Computed values

With OFR2, we obtain for a neutral In vacancy (site 2 of 3) in Rh5In7 (space group I4mm) (36-atom cell) a density of states within about 0.4 eV of the Fermi level of 0.609 states/eV per atom.

With HSE, we obtain for Sr₂Ag₄GaSn₃ (space group C222, #21) a density of states within about 0.4 eV of the Fermi level of 0.396 states/eV per atom.

With r²SCAN, we obtain for WCo2Ni (space group I-4m2) a density of states within about 0.4 eV of the Fermi level of 0.728 states/eV per atom, a spin polarisation near the Fermi level of -7.66 % and a largest spin moment on one atom of 1.482 μB.

With optB88-vdW, we obtain for indium(I) selenide (space group P6₃/mmc, #194) (remark: doubtful) a density of states within about 0.4 eV of the Fermi level of 0.248 states/eV per atom.

Calculations on Sb_Ta (site 2 of 2) in Ta₂NbWS₈ (space group P3m1, #156) (1 in every 6 substituted) with rVV10 yield a density of states within about 0.4 eV of the Fermi level of 0.477 states/eV per atom.

With r²SCAN, we obtain for TiHf2NbO8 (space group Pmm2) a density of states within about 0.4 eV of the Fermi level of 0.150 states/eV per atom.

With r²SCAN+SOC, we obtain for V_Zn⁰ (next to 2 Sc, 4 Y and 8 Zn) in YScZn₆ (space group P4/mmm, #123) (32-atom host supercell) a density of states within about 0.4 eV of the Fermi level of 0.305 states/eV per atom.

With GGA-PBEsol, we obtain for Sn substituting for Ge (site 1 of 2) in Ba4Ge2O (space group P21/m) (1 in 8) a density of states within about 0.4 eV of the Fermi level of 0.395 states/eV per atom.

With HSE, we obtain for Ti substituting for Zr (site 2 of 2) in Zr2Ta2WC5 (space group Cm) (1 in 6) a density of states within about 0.4 eV of the Fermi level of 0.236 states/eV per atom.

With HSE, we obtain for Ga₃AlNAs₃ (space group Pmm2, #25) a density of states within about 0.4 eV of the Fermi level of 0.017 states/eV per atom.

Calculations on Rh_Hf⁰ (next to 9 Hf and 4 Rh) in Hf₄RhCu (space group P4/mmm, #123) (24-atom host supercell) with r²SCAN yield a density of states within about 0.4 eV of the Fermi level of 0.701 states/eV per atom.

With HSE, we obtain for TiBi4 (space group C2/c) a density of states within about 0.4 eV of the Fermi level of 0.503 states/eV per atom.

Calculations on Co_Pd (next to 8 Pd, 2 Pt and 2 Rh) in RhPtPd₆ (space group P4/mmm, #123) (1 in every 24 substituted) with r²SCAN yield a density of states within about 0.4 eV of the Fermi level of 1.215 states/eV per atom, a spin polarisation near the Fermi level of -27.80 % and a largest spin moment on one atom of 2.428 μB.

Calculations on Au₂AgIn₂Sn (space group P4̄m2, #115) with r²SCAN+SOC yield a density of states within about 0.4 eV of the Fermi level of 0.349 states/eV per atom.

With HISS, we obtain for In_As⁰ in In₃As₂Sb (space group P3̄m1, #164) (24-atom host supercell) a density of states within about 0.4 eV of the Fermi level of 0.375 states/eV per atom.

With HSE06+D3(BJ), we obtain for Si_Se (site 1 of 2) in tantalum diselenide (space group Cm, #8) (1 in every 24 substituted) a density of states within about 0.4 eV of the Fermi level of 0.326 states/eV per atom.